Simulation summary

At the PET-OMat-S+D3(BJ) (machine-learned potential) level, a nanosheet of BiSbSe₃ (two layers, parallel, Se over Sb) shows a binding energy of the two layers of 0.344 J/m². At the rev-vdW-DF2 level, a nanosheet of tungsten(IV) oxide (WO₂) (two layers, parallel, O over a hollow) shows a binding energy of the two layers of 0.300 J/m². At the PBE+D3(BJ) level, a nanosheet of cadmium diiodide (CdI₂) (two layers, parallel, I over Cd) shows a binding energy of the two layers of 0.209 J/m². According to PET-OMAD-S+D3(BJ) (machine-learned potential), a sheet of WS2 (two layers, turned 180°, S over S) has a binding energy of the two layers of 0.621 J/m². According to PBE+D3(BJ), a sheet of WSSe (two layers, parallel, Se over a hollow) has a binding energy of the two layers of 0.553 J/m². According to PET-MAD-S 1.6+D3(BJ) (machine-learned potential), a nanosheet of bismuth sulphide (Bi₂S₃) (two layers, parallel, S over a deeper S) has a binding energy of the two layers of 0.329 J/m². At the PBE+D3(BJ) level, a nanosheet of zirconium(I) chloride (ZrCl) (two layers, turned 180°, Cl over Zr) shows a binding energy of the two layers of 0.324 J/m². At the PBE+D3(BJ) level, a nanosheet of molybdenum(IV) telluride (MoTe₂) (two layers, turned 180°, Te over Te) shows a binding energy of the two layers of 0.357 J/m². At the LDA level, a nanosheet of indium(II) telluride (InTe) (two layers, parallel, Te over Te) shows a binding energy of the two layers of 0.101 J/m². According to rev-vdW-DF2, a nanosheet of MoSeTe (two layers, turned 180°, Te over a hollow) has a binding energy of the two layers of 0.309 J/m². At the PBE+D3(BJ) level, a nanosheet of gallium monoselenide (GaSe) (two layers, parallel, Se over Ga) shows a binding energy of the two layers of 0.294 J/m². According to r2SCAN+D3(BJ), a nanosheet of Sb₂Se₂Te (two layers, parallel, Se over Se) has a binding energy of the two layers of 0.189 J/m². At the LDA level, a nanosheet of Ga₂TeSe (two layers, parallel, Te over Se) shows a binding energy of the two layers of 0.092 J/m². According to PET-MAD-S 1.6+D3(BJ) (machine-learned potential), a sheet of PtS2 (two layers, parallel, S over Pt) has a binding energy of the two layers of 0.457 J/m². At the r2SCAN+D3(BJ) level, a nanosheet of InGaO₂ (two layers, turned 180°, O over a hollow) shows a binding energy of the two layers of 0.314 J/m². At the PBE+D3(BJ) level, a nanosheet of Bi₂Se₂Te (two layers, parallel, Se over Bi) shows a binding energy of the two layers of 0.339 J/m². According to r2SCAN+rVV10, a nanosheet of SbBiSeTe₂ (two layers, parallel, Te over Te) has a binding energy of the two layers of 0.173 J/m². At the PBE+D3(BJ) level, a nanosheet of MoSTe (two layers, parallel, S over Te) shows a binding energy of the two layers of 0.376 J/m². At the MACE-MPA-0+D3(BJ) (machine-learned potential) level, a sheet of SnS2 (two layers, parallel, S over a deeper S) shows a binding energy of the two layers of 0.402 J/m². At the MACE-MPA-0+D3(BJ) (machine-learned potential) level, a nanosheet of molybdenum(IV) selenide (MoSe₂) (two layers, parallel, Se over Se) shows a binding energy of the two layers of 0.313 J/m². According to MACE-MPA-0+D3(BJ) (machine-learned potential), a nanosheet of Bi₂SeTe₂ (two layers, turned 180°, Te over Bi) has a binding energy of the two layers of 0.428 J/m². At the HSEsol level, a nanosheet of BiSbSe₂Te (two layers, turned 180°, Se over Se) (remark: doubtful: it includes the strain energy of another functional's geometry) shows a binding energy of the two layers of 0.006 J/m². At the LDA level, a sheet of HfSSe (two layers, parallel, S over S) shows a binding energy of the two layers of 0.206 J/m². According to LDA, a nanosheet of cadmium difluoride (CdF₂) (two layers, turned 180°, F over Cd) has a binding energy of the two layers of 0.518 J/m².